Calculated properties

Q: What does PBE0-D3(BJ) give for the gas-phase reaction Si(OMe)3(OEt) → Si(OH)(OMe)3 + C2H4?
A: The modulus of the imaginary harmonic frequency of the transition structure is 1745 cm-1, the breaking C-H bond length in the transition state is 1.309 Å, the breaking O-C bond length in the transition state is 2.020 Å and the d_TS(O-H), forming bond is 1.375 Å.

Task: estimate the ωB97M-V result for the gas-phase reaction AlEt2Cl + H2O → AlEt2(OH) + HCl.
Answer: modulus of the imaginary harmonic frequency of the transition structure 134 cm-1, breaking O-H bond length in the transition state 1.629 Å, breaking Al-Cl bond length in the transition state 2.693 Å, d_TS(Cl-H), forming bond 1.353 Å and d_TS(Al-O), forming bond 1.774 Å

Task: estimate the PBE0-D3(BJ) result for the gas-phase reaction GeH3(NiPr2) → GeH2 + HNiPr2.
Answer: modulus of the imaginary harmonic frequency of the transition structure 1464 cm-1, breaking Ge-H bond length in the transition state 1.610 Å, breaking Ge-N bond length in the transition state 1.998 Å and d_TS(N-H), forming bond 1.508 Å

Task: estimate the PBE0-D3(BJ) result for the gas-phase reaction Al(CH3CH2CH2CH2)(CH3)2 → Al(C2H5)(CH3)2 + C2H4.
Answer: magnitude of the imaginary vibrational wavenumber at the saddle point 412 cm-1, d_TS(C–C) of the breaking bond 2.159 Å, Al-C bond length in the transition state (breaking bond) 2.058 Å and d_TS(Al-C), forming bond 2.165 Å

Task: estimate the PBE0-D3(BJ) result for the gas-phase reaction BiH2(OMe) → BiH + MeOH.
Answer: modulus of the imaginary harmonic frequency of the transition structure 1440 cm-1, breaking Bi-H bond length in the transition state 1.864 Å, breaking Bi-O bond length in the transition state 2.262 Å and d_TS(O-H), forming bond 1.421 Å

Q: What does PBE0-D3(BJ) give for the gas-phase reaction Be(OEt)2 → BeH(OEt) + MeCHO?
A: The modulus of the imaginary harmonic frequency of the transition structure is 236 cm-1, the breaking C-H bond length in the transition state is 2.257 Å, the breaking Be-O bond length in the transition state is 1.704 Å and the d_TS(Be-H), forming bond is 1.396 Å.

Task: estimate the PBE0-D3(BJ) result for the gas-phase reaction SbH2(NHMe) → SbH + MeNH2.
Answer: modulus of the imaginary harmonic frequency of the transition structure 1499 cm-1, breaking Sb-H bond length in the transition state 1.810 Å, breaking Sb-N bond length in the transition state 2.190 Å and d_TS(N-H), forming bond 1.479 Å

Task: estimate the PBE0-D3(BJ) result for the gas-phase reaction SnH3(iBu) → SnH2 + isobutane.
Answer: modulus of the imaginary harmonic frequency of the transition structure 1099 cm-1, breaking Sn-H bond length in the transition state 1.701 Å, breaking Sn-C bond length in the transition state 2.498 Å and d_TS(C-H), forming bond 1.829 Å

Task: estimate the PBE0-D3(BJ) result for the gas-phase reaction BiH3 + NH3 → BiH2(NH2) + H2.
Answer: modulus of the imaginary harmonic frequency of the transition structure 1395 cm-1, breaking N-H bond length in the transition state 1.215 Å, breaking Bi-H bond length in the transition state 2.393 Å, length of the incipient H-H bond at the saddle point 1.128 Å and d_TS(Bi-N), forming bond 2.276 Å

Q: What does PBE0-D3(BJ) give for the gas-phase reaction WBr4 + NH3 → WBr3(NH2) + HBr?
A: The modulus of the imaginary harmonic frequency of the transition structure is 573 cm-1, the breaking N-H bond length in the transition state is 1.645 Å, the breaking W-Br bond length in the transition state is 2.831 Å, the d_TS(Br-H), forming bond is 1.524 Å and the d_TS(W-N), forming bond is 1.986 Å.

Q: What does PBE0-D3(BJ) give for the gas-phase reaction InH2(SiH3) → InH + SiH4?
A: The modulus of the imaginary harmonic frequency of the transition structure is 496 cm-1, the breaking In-H bond length in the transition state is 1.981 Å, the breaking In-Si bond length in the transition state is 2.531 Å and the d_TS(Si-H), forming bond is 1.888 Å.

Task: estimate the PBE0-D3(BJ) result for the gas-phase reaction PH2(OMe) → PH + MeOH.
Answer: modulus of the imaginary harmonic frequency of the transition structure 1405 cm-1, breaking P-H bond length in the transition state 1.620 Å, breaking P-O bond length in the transition state 1.914 Å and d_TS(O-H), forming bond 1.177 Å

Task: estimate the PBE0-D3(BJ) result for the gas-phase reaction Bi(OEt)3 + NH3 → Bi(NH2)(OEt)2 + EtOH.
Answer: modulus of the imaginary harmonic frequency of the transition structure 868 cm-1, breaking N-H bond length in the transition state 1.201 Å, breaking Bi-O bond length in the transition state 2.391 Å, d_TS(O-H), forming bond 1.291 Å and d_TS(Bi-N), forming bond 2.268 Å

Task: estimate the PBE0-D3(BJ) result for the gas-phase reaction GeCl3(NEt2) → GeCl3(NHEt) + C2H4.
Answer: modulus of the imaginary harmonic frequency of the transition structure 1077 cm-1, breaking C-H bond length in the transition state 1.742 Å, breaking N-C bond length in the transition state 1.608 Å and d_TS(N-H), forming bond 1.132 Å

Task: estimate the PBE0-D3(BJ) result for the gas-phase reaction SnEt2 → SnHEt + C2H4.
Answer: modulus of the imaginary harmonic frequency of the transition structure 721 cm-1, breaking C-H bond length in the transition state 1.785 Å, breaking Sn-C bond length in the transition state 2.384 Å and d_TS(Sn-H), forming bond 1.834 Å

Task: estimate the PBE0-D3(BJ) result for the gas-phase reaction TiCp(NMe2)3 + NH3 → TiCp(NH2)(NMe2)2 + HNMe2.
Answer: modulus of the imaginary harmonic frequency of the transition structure 1098 cm-1, breaking N-H bond length in the transition state 1.244 Å, breaking Ti-N bond length in the transition state 2.273 Å, d_TS(N-H), forming bond 1.297 Å and d_TS(Ti-N), forming bond 2.261 Å

Task: estimate the PBE0-D3(BJ) result for the gas-phase reaction NiF2 + H2 → NiHF + HF.
Answer: modulus of the imaginary harmonic frequency of the transition structure 737 cm-1, d(H-H) of the breaking bond in the transition state 1.124 Å, breaking Ni-F bond length in the transition state 1.980 Å, d_TS(F-H), forming bond 1.107 Å and d_TS(Ni-H), forming bond 1.641 Å

Q: What does PBE0-D3(BJ) give for the gas-phase reaction In(OiPr)3 → In(OH)(OiPr)2 + propene?
A: The modulus of the imaginary harmonic frequency of the transition structure is 1639 cm-1, the breaking C-H bond length in the transition state is 1.473 Å, the breaking O-C bond length in the transition state is 1.791 Å and the d_TS(O-H), forming bond is 1.175 Å.

Task: estimate the PBE0-D3(BJ) result for the gas-phase reaction SnH3(nPr) → SnH4 + propene.
Answer: modulus of the imaginary harmonic frequency of the transition structure 1044 cm-1, breaking C-H bond length in the transition state 1.801 Å, breaking Sn-C bond length in the transition state 2.432 Å and d_TS(Sn-H), forming bond 1.926 Å

Task: estimate the PBE0-D3(BJ) result for the gas-phase reaction Si(NEtMe)4 + H2O → Si(NEtMe)3(OH) + HNEtMe.
Answer: modulus of the imaginary harmonic frequency of the transition structure 562 cm-1, breaking O-H bond length in the transition state 1.327 Å, breaking Si-N bond length in the transition state 1.906 Å, d_TS(N-H), forming bond 1.154 Å and d_TS(Si-O), forming bond 2.214 Å

Q: What does PBE0-D3(BJ) give for the gas-phase reaction Al(CH3CH(CH3)O)I2 → Al(CH3)I2 + CH3CHO?
A: The magnitude of the imaginary vibrational wavenumber at the saddle point is 302 cm-1, the d_TS(C–C) of the breaking bond is 2.255 Å, the Al-O bond length in the transition state (breaking bond) is 1.818 Å and the d_TS(Al-C), forming bond is 2.06 Å.

Task: estimate the PBE0-D3(BJ) result for the gas-phase reaction TiH(OEt)3 → Ti(OEt)2 + EtOH.
Answer: modulus of the imaginary harmonic frequency of the transition structure 1115 cm-1, breaking Ti-H bond length in the transition state 1.873 Å, breaking Ti-O bond length in the transition state 1.948 Å and d_TS(O-H), forming bond 1.173 Å

Q: What does PBE0-D3(BJ) give for the gas-phase reaction RuCp(allyl)(CO) + H2 → RuCpH(CO) + propene?
A: The modulus of the imaginary harmonic frequency of the transition structure is 1642 cm-1, the d(H-H) of the breaking bond in the transition state is 1.042 Å, the breaking Ru-C bond length in the transition state is 3.393 Å, the d_TS(C-H), forming bond is 1.493 Å and the d_TS(Ru-H), forming bond is 1.700 Å.

Task: estimate the PBE0-D3(BJ) result for the gas-phase reaction ZrI4 + H2S → ZrI3(SH) + HI.
Answer: modulus of the imaginary harmonic frequency of the transition structure 99 cm-1, breaking S-H bond length in the transition state 1.926 Å, breaking Zr-I bond length in the transition state 3.329 Å, d_TS(I-H), forming bond 1.731 Å and d_TS(Zr-S), forming bond 2.514 Å